Simulation summary

A neutral magnesium antisite on the palladium site (Mg_Pd) in Mg5Pd [P31m] (72-atom cell) was studied in rMS-RPBEl, where its density of states within about 0.4 eV of the Fermi level equals 0.361 states/eV per atom.